First-principles data

1. lanthanum lutetium aluminum oxide LaLuAl2O6 in I-42m, no. 121: TPSS theoretical min. direct gap 3.913 eV
2. lead chloride in P42/mnm, no. 136: GW (G₀W₀@PBE) theoretical min. direct gap 4.717 eV; vs experiment: PbCl2 (orthorhombic, Pnma): band gap 4.88 eV (298 K)
3. Na2ClBr in R-3m, no. 166, (10-10) in-plane biaxial strain of -1%: PBE+SOC theoretical min. direct gap 4.061 eV
4. LiAsP3O10H in C2, no. 5: revPBE theoretical min. direct gap 4.433 eV
5. Ca3NAs in Pm-3m, no. 221: PBE0@PBE theoretical min. direct gap 2.398 eV
6. CaSnNCl in R3m, no. 160: r2SCAN+D3(BJ) theoretical min. direct gap 2.284 eV
7. barium strontium hafnium oxide BaSrHf2O6 in Imm2, no. 44: HSE06@PBE theoretical min. direct gap 5.658 eV
8. lithium orthoplumbate in Cmcm, no. 63: PBE theoretical min. direct gap 1.568 eV
9. indium gallium sulfide InGaS2 in P63mc, no. 186: optB88-vdW theoretical min. direct gap 0.697 eV
10. Mo4SSe7 in Pm, no. 6, +2% uniaxial deformation along [100], cell otherwise fixed: r2SCAN+D3(BJ) theoretical min. direct gap 1.259 eV
11. AgPO2H2 in C2/m, no. 12: HSE06@PBE theoretical min. direct gap 4.375 eV
12. GaAlAsSb in P3m1, no. 156, P = 1.5 GPa: HSE06@PBE theoretical min. direct gap 0.944 eV
13. LuSi2NbO8 in I-4m2, no. 119, (001) in-plane biaxial strain of +3%: PBEsol theoretical min. direct gap 2.743 eV
14. lithium tantalum niobium oxide Li2TaNbO6 in R-3, no. 148, +2% uniaxial deformation along [11-20], cell otherwise fixed: PBE theoretical min. direct gap 2.891 eV
15. gallium scandium oxide GaScO3 in P3m1, no. 156, same cell size and shape as AlScO3: LDA theoretical min. direct gap 1.974 eV
16. SnPI in Cm, +2.25% shear strain between [010] and [001]: HSE06@PBE theoretical min. direct gap 1.078 eV